{"compound": "PbCu2S2Te", "space_group": "Imm2", "system": "at a pressure of 1 GPa", "method": "PBEsol", "distance from Cu to its farthest first-shell neighbor [Å]": 2.213, "change in cell volume [%]": -1.551}
{"compound": "MoTa2S4Se2", "space_group": "P-6m2", "system": "-3% (0001) biaxial strain", "method": "LDA", "average DOS within approximately ±0.2 eV of the Fermi level [states/eV per atom]": 0.558, "E(ε) − E(0) [meV per atom]": 29.26, "⟨σ_∥⟩ (tension positive) [GPa]": -8.524}